Computed values

monoclinic HfO₂ (space group P2₁/c), N(O)-N(O) pair, on the O site with 3 Hf neighbours at a mean 2.08 Å and the O site with 3 Hf neighbours at a mean 2.08 Å, net spin 1 μB at charge +1 and 0 μB at charge 0
functional: r2SCAN
remark: it has rearranged away from the named sites; one charge is never the lowest (negative U); such barriers missed their lab check, and real ones can be far lower
classical activation energy for electron capture at charge +1, from the CC diagram: 0.78 eV
ΔEb for e⁻ capture (Marcus), initial charge state +1: 0.24 eV

Si(100)-2×1 surface saturated with H–Si–Si–OH dimers, all oriented the same way within a row, C atom (in a molecule with no bond to the surface; bonded to 3 H and Si; one of 3 alike) of intact adsorbed SiMe3(OMe), coverage 0.85 per nm²
functional: HSE06 ΔSCF on r2SCAN+rVV10 geometries
remark: not checked against measurements; the surface is metastable, as it has a lower form
C 1s binding energy shift with respect to C bonded to 3 H and Si in gaseous methoxytrimethylsilane: -0.32 eV

HfSiO4 (space group I41/amd), Ge on Hf's site, charge +1, spin 1/2, about C1 symmetry, nucleus: Si with 4 O at 1.57 to 1.67 Å, 1.67 Å from the atom with the most spin
functional: HSE06
remark: the isotropic part lacks core polarization
Si-29 contact hyperfine constant: 27.1 MHz
²⁹Si anisotropic hyperfine parameter b (with A∥ = a + 2b): -0.70 MHz

a-InGaZnO (In:Ga:Zn = 2:3:1), O atom (bonded to 1 In, 1 Ga and 1 Zn at 1.83 to 2.09 Å), defect-free, quenched sample 7
functional: LAK on r2SCAN geometries
remark: such values missed their lab check; a learned potential made the glass
¹⁷O C_Q: 5.47 MHz

the reaction SiH3N(CH3)2* → N(CH3)2* + SiH3* on Si-terminated PtSi(011) (axes b < a < c) precovered with 3.8 N(CH3)2 per nm², 1.58 nm² cell
functional: optB88-vdW//rev-vdW-DF2
remark: the same calculation in rev-vdW-DF2 missed its lab check on clean surfaces' barriers; any barrier to entering the layer is left out
Ea,app (from the gas-phase reactant): 0.00 eV

amorphous SiO2 with 4.1 F per nm², C atom (bonded to 3 H and N; one of 2 alike) of intact adsorbed 1,3-dimethylimidazol-2-ylidene, coverage 0.69 per nm²
functional: r2SCAN+rVV10
remark: one small patch, and a learned potential made the glass; the surface is metastable, as it has a lower form
shortest C-H bond distance: 1.08 Å
maximum bond distance r_max(C–H): 1.09 Å
C-N bond distance: 1.46 Å
vertical offset Δz from the highest non-H atom of the pre-adsorption surface: -1.0 Å

InAlP₂ (P-4m2) with 3.12% C substitution for P (6.8×10²⁰ cm⁻³), ordered alloy, periodic array of neutral dopants, at the undoped r2SCAN lattice, no spin-orbit coupling
functional: LAK on r2SCAN geometries
remark: the same calculation in HSE06 missed its lab check
m_opt (pristine host, rigid-band model, equal hole density): 0.700 m₀
unscreened plasmon energy of the undoped host at matched hole density in the rigid-band approximation (RBA): 1.16 eV

rutile SnO₂ (space group P4₂/mnm), point defect Os(Sn), net spin 2 μB at charge +2 and 3 μB at charge +1, in a metastable form at charge +2
functional: DD-r2SCAN
remark: such values missed their lab check
emission bandwidth at 0 K for electron capture by a center of charge +2: 0.54 eV

reaction chd* → cyclo[CH2CHCHCHCHCH]* + H* on Ru(0001) precovered with 1.3 PhEt per nm², 1.59 nm² cell, PhEt: ethylbenzene, chd: 1,3-cyclohexadiene
functional: optB88-vdW//rev-vdW-DF2
remark: the same calculation in rev-vdW-DF2 missed its lab check on clean surfaces' barriers; any barrier to entering the layer is left out
Ea,app (from the gas-phase reactant): -1.83 eV

elementary step CH₃NHCH₂CH₂N(CH₃)CH₃* + * → CH₃N(CH₃)CH₂CH₂NCH₃* + H* on NiAl(100) with Al termination
functional: optB88-vdW//rev-vdW-DF2
remark: the same calculation in rev-vdW-DF2 missed its lab check
activation energy from the adsorbed reactant: 0.70 eV
Ea,app (from the gas-phase reactant): -1.46 eV

reaction N₂H₄* + Cl* → NH₂NH* + HCl* on Ir(111) precovered with 7.8 Cl per nm², 1.03 nm² cell
functional: RPBE//rev-vdW-DF2
remark: the barrier may be too high, as the path starts above the reactants' lowest state; the layer rearranges into a higher form than its reference, and a lower one may exist; the search may have missed a lower arrangement of the layer
activation barrier for the back reaction starting from separately adsorbed products: 0.45 eV

amorphous ternary oxide containing indium and gallium in a mole ratio of 3 to 1, O atom (neighbours In at 2.05 Å (which has 5 O), In at 2.11 Å (6 O), In at 2.12 Å (5 O)), defect-free, quenched sample 8, 1 eV broadening, energy scale calibrated to ZnO's measured peak
functional: r2SCAN with half a core hole
remark: such values missed their lab check; a learned potential made the glass
onset energy of the oxygen K-edge NEXAFS spectrum at the 0.25 Mb level: 531.25 eV
center of gravity of the O K-edge absorption from 528 to 548 eV: 538.44 eV
position of the 1st of 5 absorption peaks at the O K edge: 533.1 eV
position of the 2nd of 5 oxygen K-edge absorption peaks: 535.7 eV
O K-edge XANES peak position (peak 3 of 5): 539.0 eV
photon energy of the 4th of 5 absorption maxima at the oxygen K edge: 541.1 eV

GaN, point defect Auᵢ, charge 0, spin 1/2, about C1 symmetry, nucleus: N with 4 Ga at 1.91 to 1.97 Å, 1.91 Å from the atom with the most spin
functional: HSE06
a_iso(¹⁴N): 31.4 MHz
¹⁴N anisotropic hyperfine constant b (A∥ = a + 2b): 4.33 MHz
e²Qq/h (¹⁴N): -1.14 MHz
EFG asymmetry parameter η: 0.74
Voronoi spin population of the atom: 0.086 electrons
spin-up minus spin-down s occupation in the atom's PAW sphere: 0.011 electrons

InGaZnO₄ (space group P2/m), Si(Ga)-Zn(Ga) pair, with its cations ordered, net spin 1 μB at charge +1 and 0 μB at charge 0
functional: DD-r2SCAN
remark: such values missed their lab check
lattice relaxation energy in charge state +1, starting from the relaxed structure of charge state 0: 0.88 eV
HR factor, q = +1, starting at the q = 0 geometry: 27
effective vibrational energy ħΩ of the charge +1 state along the +1/0 configuration coordinate: 26 meV
lattice relaxation energy in charge state 0, starting from the relaxed structure of charge state +1: 1.30 eV
HR factor, q = 0, starting at the q = +1 geometry: 37
effective vibrational energy ħΩ of the charge 0 state along the +1/0 configuration coordinate: 31 meV

amorphous In-Ga-Zn oxide (In:Ga:Zn = 1:2:1), O atom (bonded to 2 Ga and 1 Zn; 2.52 Å from the defect) at interstitial H (charge -1; as a hydroxyl; nearest metals Zn at 2.3 Å, Zn at 2.4 Å, Zn at 2.6 Å, Ga at 2.8 Å and Ga at 3.5 Å)
functional: r2SCAN
remark: not checked against measurements; a learned potential made the glass; metals trap two of the electrons, and in HSE06 such forms are almost never as stable as charge +1; includes a lasting rearrangement of the glass; without the cell's charged background, about 0.2 eV higher per unit of positive charge; with the core hole its sign may differ
initial-state chemical shift of the O 1s binding energy from its mean in the defect-free film: -0.16 eV
change in the atom's initial-state O 1s binding energy on introducing the defect: -0.22 eV

amorphous ternary oxide containing gallium and zinc in a mole ratio of 1 to 2, Zn atom (bonded to 4 O at 1.92 to 2.03 Å), defect-free, quenched sample 3
functional: LAK on r2SCAN geometries
remark: such values missed their lab check; a learned potential made the glass
⁶⁷Zn quadrupole coupling C_Q (eQV_zz/h): 20.5 MHz

clean (10-10) surface of AlN, O atom (bonded to C, and to Al of the surface) of intact adsorbed hexafluoroacetylacetone (enol), coverage 1.08 per nm²
functional: r2SCAN on r2SCAN+rVV10 geometries
remark: at best metastable, as a reacted form is lower
initial-state Bader charge of O (no core hole): -1.33 e
Bader charge on O in the core-hole state, including the charge of the hole: -0.77 e
adsorbate Bader electron gain in the core-hole state (overstates charge transfer): 0.19

a-InGaZnO (In:Ga:Zn = 5:1:6), Zn atom (bonded to 4 O; 3.86 Å from the defect) at an O vacancy (charge +2; the missing O was bonded to 2 In and 2 Zn; nearest metals Zn at 2.2 Å, In at 2.2 Å, Zn at 2.6 Å, In at 2.6 Å and Ga at 3.3 Å)
functional: r2SCAN
remark: not checked against measurements; a learned potential made the glass; without the cell's charged background, about 0.2 eV higher per unit of positive charge; with the core hole its sign may differ
initial-state chemical shift of the Zn 1s binding energy from its mean in the defect-free film: 0.15 eV
change in the atom's initial-state Zn 1s binding energy on introducing the defect: 0.02 eV

α-Al2O3 (space group R-3c), F on O's site next to interstitial H, net spin 1 μB at charge +1 and 0 μB at charge 0
functional: DD-r2SCAN
remark: one charge is never the lowest (negative U)
transition level ε(+/0) measured from the VBM: 5.11 eV
transition level ε(+/0) measured down from the CBM: 5.04 eV

amorphous ternary oxide containing indium and gallium in a mole ratio of 1 to 2, O atom (neighbours Ga at 1.90 Å (which has 3 O), Ga at 1.91 Å (5 O), In at 2.14 Å (6 O); 2.98 Å from the defect) at an O vacancy holding one H (charge -1; as H on metal; the missing O was bonded to 3 Ga; nearest metals Ga at 1.9 Å, Ga at 2.2 Å, Ga at 2.5 Å, Ga at 2.5 Å and Ga at 2.9 Å)
functional: r2SCAN
remark: not checked against measurements; a learned potential made the glass; metals trap two of the electrons, and in HSE06 such forms are almost never as stable as charge +1; includes a lasting rearrangement of the glass; without the cell's charged background, about 0.2 eV higher per unit of positive charge; with the core hole its sign may differ
initial-state chemical shift of the O 1s binding energy from its mean in the defect-free film: -0.12 eV
change in the atom's initial-state O 1s binding energy on introducing the defect: -0.57 eV

substitutional Y on the Ti site in amorphous Ti₄₂Si₈N₅₀, mean over sites
functional: PBEsol on r2SCAN geometries
remark: not checked against measurements; a learned potential made the glass
substitutional formation energy referenced to bulk Y and bulk Ti: 0.30 eV

Ti substituting for Ni at the coincidence interface of NiAl(110) with N-terminated wurtzite AlN(000-1), one solute atom per 0.93 nm², matched at 8:11 surface cells, rotated by 12.4°, AlN strained by 3.7% and -2.7%
functional: r2SCAN
remark: this method missed its lab check; an idealized interface, with no sites tried inside the AlN; the conductor would break within itself first
Rice-Wang change in work of separation per solute atom, solute on the NiAl fracture surface (negative if embrittling): -0.60 eV
ΔW_sep (solute on the NiAl fracture surface): -0.10 J/m2

clean β-Ga₂O₃(010) surface, band of the antisymmetric C-H stretch of CH3 bonded to N (the higher in wavenumber of 2 such; 2 modes per cell) at the reacting site after the step SiMe3(NMe2) → SiMe3* + NMe2*, 1.4 nm² cell
functional: rev-vdW-DF2
remark: such values missed their lab check in r2SCAN+rVV10; the product may have lower forms
intensity-weighted average harmonic wavenumber: 3056 cm-1

Si-Br cleavage reaction between the HF₂⁻ anion and halogen-etched silicon in aqueous media (cluster model: Si(SiH₃)₃-Br), 4 further explicit waters, etchant at 1 mol/L, associative path
functional: PBE0-D3(BJ)/SMD//B3LYP-D4
remark: this method missed its lab check; the change with temperature is unreliable; rough, as its top isn't a saddle
log₁₀(k_TST/s⁻¹) per bond (80 °C, [etchant] = 1 M): 7.7

amorphous ternary oxide containing indium and zinc in a mole ratio of 1 to 2, O atom (bonded to 1 In and 3 Zn; 2.69 Å from the defect) at interstitial H (charge -1; as a hydroxyl; nearest metals Zn at 2.4 Å, Zn at 2.4 Å, Zn at 2.4 Å, Zn at 2.4 Å and In at 2.5 Å)
functional: r2SCAN
remark: not checked against measurements; a learned potential made the glass; it may ionize in a larger cell; metals trap two of the electrons, and in HSE06 such forms are almost never as stable as charge +1; without the cell's charged background, about 0.2 eV higher per unit of positive charge; with the core hole its sign may differ
initial-state chemical shift of the O 1s binding energy from its mean in the defect-free film: 0.01 eV
change in the atom's initial-state O 1s binding energy on introducing the defect: -0.16 eV

4H-SiC (space group P63mc), B on Si's site next to C on Si's site, 4H polytype, charge 0, spin 1/2, on the quasi-cubic site of Si and the quasi-cubic site of Si, about C1 symmetry, nucleus: B with 3 C at 1.64 Å, part of the defect, 2.64 Å from the atom with the most spin
functional: r2SCAN on HSE06 geometries
CQ(¹¹B): 4.02 MHz
Voronoi spin population of the atom: 0.017 electrons

(110) face of bare copper, ordered monolayer of the phosphonic acid C6H7O3P (R-PO(OH)2 → RPO3H* + ½ H2, R = phenyl), 3.19 molecules per nm², 2 per cell
functional: rev-vdW-DF2
remark: this kind of calculation missed its lab check; such tilts were far too large
mean polar angle of the tail axes w.r.t. the surface normal: 28.5 degrees

the reaction Rh(acac)3* → Rh(acac)2* + acac* on Rh(111) precovered with 3.8 CO per nm², 1.57 nm² cell, acac: acetylacetonate
functional: harmonic transition-state theory on rev-vdW-DF2
remark: this method missed its lab check on clean surfaces' barriers; DFT didn't follow the whole path; may be too fast, as any rise to the separated fragments isn't counted
200 °C forward rate constant, log10(k/s⁻¹): 0.5
300 °C forward rate constant, log10(k/s⁻¹): 2.8
400 °C forward rate constant, log10(k/s⁻¹): 4.4

GaAl₇N₈ (space group Cm), point defect Pdᵢ, an ordered alloy
functional: HSE06
remark: a lower state may be missing; not converged with the cell's size; less sure for a partly filled d or f shell; a charge may not be stable; the host's gap may be too narrow; this method missed its lab check
transition level ε(0/-) measured from the VBM: 4.76 eV
transition level ε(0/-) measured down from the CBM: 0.47 eV

fluorinated monoclinic ZrO₂(-111) surface at a F coverage of 18.0 nm⁻², ligand transfer F* + SiCl3(CH3) → Cl* + SiFCl2(CH3), which hands Cl to a top Zr atom (originally bonded to 5 F and 3 O), 1.33 nm² cell
functional: r2SCAN+rVV10
remark: not checked against measurements; the starting site has a lower form; the surface is metastable, as it has a lower form
E_ads of the reactant prior to reaction (more negative = stronger binding): -0.52 eV
energy of the separated products relative to the separated reactants: -0.12 eV
energy of reaction from the isolated reactants to the adsorbed products, without desorption: -0.27 eV
desorption energy (E_des) of the gas-phase product: 0.15 eV

*MoO₂F₂ → *MoO₂F + *F on Mo(110) predosed with silicon to 10.7 atoms nm⁻², 1.12 nm² cell
functional: harmonic transition-state theory on RPBE//rev-vdW-DF2
remark: the surface itself rearranges; an adsorbed state may be short-lived; no saddle, as the path falls straight to the products; may be too fast, as any rise to the separated fragments isn't counted
200 °C forward rate constant, log10(k/s⁻¹): 13.0
300 °C forward rate constant, log10(k/s⁻¹): 13.1
400 °C forward rate constant, log10(k/s⁻¹): 13.1

InP, point defect Rh(In), net spin 2 μB at charge 0 and 3 μB at charge -1
functional: HSE06 + one-dimensional multiphonon theory
remark: the spin is unsure; such values missed their lab check badly, and real capture can be far faster
σn (direct multiphonon, 300 K, q = 0): 4e-19 cm²
σn (direct multiphonon, 150 K, q = 0): 3.3e-20 cm²
σn (direct multiphonon, 450 K, q = 0): 1.4e-18 cm²
nonradiative electron capture coefficient at 300 K, direct multiphonon emission, for a center initially in charge state 0: 1.6e-11 cm³/s
Ea of the electron capture cross section around 300 K, defect initially in charge state 0: 0.09 eV